First-principles data

We ran r²SCAN on FeCo₄ (I4/m) and found that its Fe 3d projected DOS at the Fermi level (states/eV per Fe atom) is 0.38 and its Co 3d projected DOS at the Fermi level (states/eV per Co atom) is 0.69.

When C12H10Br2O6 (P21/c) is calculated with HSE06, the calculated bandgap energy is 2.80 eV.

We ran r²SCAN+rVV10 on Y₃Te₂Se₂ (C2/m) and found that its volume is 29.2 Å³ per atom.

We ran r²SCAN+U on K₂NiMo₂O₈ (Cmce) and found that its average spin moment per Ni atom including induced moments is 2 μ_B.

We ran r²SCAN on Hf3Pd2Ga4 (C2/m) and found that its imaginary part of the interband dielectric function at 0.5 eV is 64, its imaginary part of the interband dielectric function at 0.75 eV is 47, its imaginary part of the interband dielectric function at 1 eV is 34, its imaginary part of the interband dielectric function at 1.25 eV is 24, its imaginary part of the interband dielectric function at 1.5 eV is 23 and its imaginary part of the interband dielectric function at 2 eV is 17.

When BaCuSeF (P4/nmm) is calculated with HSE06, the calculated bandgap energy is 2.55 eV. Measurements on BaCuSeF (P4/nmm) find a band gap of 3.0 eV (P4/nmm, 298 K, bulk, undoped).

We ran r²SCAN on K₈(H₆TeO₆)(P₈O₂₄)·2H₂O (P-1) and found that its band gap pressure coefficient is 103 meV/GPa, its calculated change in band gap per unit volumetric strain is -2.82 eV, its calculated volume deformation potential of the minimum direct band gap is -2.96 eV and its modulus of hydrostatic compression is 27.3 GPa.

We ran r²SCAN on CsRbPdF₆ (P3m1) and found that its DOS effective mass m_d* of the conduction band is 15 m_0, its effective density of states for electrons at room temperature is 1.5e+21 cm⁻³, its energy offset of the second conduction band from the first is 0.04 eV, its m_h is 12 m_0, its m_dh* is 21 m_0 and its effective density of states in the valence band at room temperature is 2.4e+21 cm⁻³.